1. CaSe₂O₅ (C2/c), neutral Cu interstitial (Cuᵢ), 32-atom cell: DFT-r2SCAN net magnetic moment of the simulation cell (spin only) 1 Bohr magnetons